When aqueous [WO3F(OH)]²⁻ (distorted trigonal bipyramidal, singlet) is calculated with B3LYP-D4/C-PCM with no outer waters, the O-H bond distance (most positive H) is 0.970 Å, the zero-point vibrational energy is 61.4 kJ mol⁻¹ and the coordination number of tungsten is 5.

When aqueous-phase [CrF3(H2O)]− (square planar, quintet) is calculated with B3LYP-D4/C-PCM with no outer waters, the O-H bond distance (most positive H) is 0.971 Å, the zero-point vibrational energy is 76.1 kJ mol⁻¹ and the coordination number of chromium is 4.

When aqueous [Al(C5H9NO2)(OH)(H2O)4]²⁺ (octahedral, singlet, ligand bound by 1 carboxyl O, protonated at amine N; ligand, in any protonation state: L-prolinate) is calculated with B3LYP-D4/C-PCM with no outer waters, the O-H bond distance (most positive H) is 0.972 Å, the zero-point vibrational energy is 690.9 kJ mol⁻¹ and the coordination number of aluminum is 6.

When the uncharged aqueous species [Ta(C3H2O4)(C3H3O4)(OH)2(H2O)] (distorted octahedral, singlet, ligand bound by 3 carboxyl O, protonated at carboxyl O; ligand, in any protonation state: malonate) is calculated with B3LYP-D4/C-PCM with no outer waters, the O-H bond distance (most positive H) is 0.971 Å, the zero-point vibrational energy is 448.5 kJ mol⁻¹ and the coordination number of tantalum is 6.

We ran B3LYP-D4/C-PCM with no outer waters on C7H6O3(aq) (singlet, protonated at carboxyl O and phenolic O; ligand, in any protonation state: salicylate) and found that its O-H bond distance (most positive H) is 0.976 Å and its zero-point vibrational energy is 313.2 kJ mol⁻¹.

When [SiO(C2H2O3)(OH)2]²⁻ dissolved in water (tetrahedral, singlet, ligand bound by 1 alcohol O; ligand, in any protonation state: glycolate) is calculated with B3LYP-D4/C-PCM with no outer waters, the O-H bond distance (most positive H) is 0.968 Å, the zero-point vibrational energy is 202.4 kJ mol⁻¹ and the coordination number of silicon is 4.

We ran B3LYP-D4/C-PCM with no outer waters on aqueous [Hg(C2H5NO2)(OH)]⁺ (distorted T-shaped, singlet, ligand bound by 1 amine N and 1 carboxyl O, protonated at carboxyl O; ligand, in any protonation state: glycinate) and found that its O-H bond distance (most positive H) is 0.978 Å, its zero-point vibrational energy is 250.5 kJ mol⁻¹ and its coordination number of mercury is 3.

We ran B3LYP-D4/C-PCM with no outer waters on [Zr(H2PO4)(OH)(H2O)6]²⁺(aq) (dodecahedral, singlet, ligand bound by 1 phosphoryl O, protonated at phosphoryl O ×2; ligand, in any protonation state: phosphate) and found that its O-H bond distance (most positive H) is 0.972 Å, its zero-point vibrational energy is 533.2 kJ mol⁻¹ and its coordination number of zirconium is 8.

When the uncharged aqueous species [MoOF4(H2O)] (distorted coordination octahedron, total spin 0) is calculated with B3LYP-D4/C-PCM with no outer waters, the O-H bond distance (most positive H) is 0.972 Å, the zero-point vibrational energy is 95.6 kJ mol⁻¹ and the coordination number of molybdenum is 6.

We ran B3LYP-D4/C-PCM with no outer waters on the uncharged aqueous species [Ge(HO2)2(OH)2(H2O)] (trigonal bipyramidal, singlet, ligand bound by 2 O, protonated at O ×2; ligand, in any protonation state: peroxide) and found that its O-H bond distance (most positive H) is 0.974 Å, its zero-point vibrational energy is 228.6 kJ mol⁻¹ and its coordination number of germanium is 5.

We ran B3LYP-D4/C-PCM with no outer waters on aqueous-phase [As(C2O4)(OH)4]− (octahedral, singlet, ligand bound by 2 carboxyl O; ligand, in any protonation state: oxalate) and found that its O-H bond distance (most positive H) is 0.971 Å, its zero-point vibrational energy is 216.1 kJ mol⁻¹ and its coordination number of arsenic is 6.

When the uncharged aqueous species [Zn(C8H4O4)(H2O)5] (octahedral, singlet, ligand bound by 1 carboxyl O; ligand, in any protonation state: phthalate) is calculated with B3LYP-D4/C-PCM with no outer waters, the O-H bond distance (most positive H) is 0.971 Å, the zero-point vibrational energy is 603.9 kJ mol⁻¹ and the coordination number of zinc is 6.

When aqueous [Ru(NH3)(H2O)5]⁴⁺ (octahedral, triplet) is calculated with B3LYP-D4/C-PCM with no outer waters, the O-H bond distance (most positive H) is 0.978 Å, the zero-point vibrational energy is 444.1 kJ mol⁻¹ and the coordination number of ruthenium is 6.

We ran B3LYP-D4/C-PCM with no outer waters on the uncharged aqueous species [Pt(OH)2(H2O)2] (singlet square-planar complex) and found that its O-H bond distance (most positive H) is 0.974 Å, its zero-point vibrational energy is 200.2 kJ mol⁻¹ and its coordination number of platinum is 4.

We ran B3LYP-D4/C-PCM with no outer waters on the uncharged aqueous species [Sn(C6H4O2)(OH)2(H2O)2] (octahedral, singlet, ligand bound by 2 phenolic O; ligand, in any protonation state: catecholate) and found that its O-H bond distance (most positive H) is 0.974 Å, its zero-point vibrational energy is 425.5 kJ mol⁻¹ and its coordination number of tin is 6.

We ran B3LYP-D4/C-PCM with no outer waters on aqueous-phase [HfCl3(OH)2(H2O)]− (octahedral structure, 2S + 1 = 1) and found that its O-H bond distance (most positive H) is 0.972 Å, its zero-point vibrational energy is 133.2 kJ mol⁻¹ and its coordination number of hafnium is 6.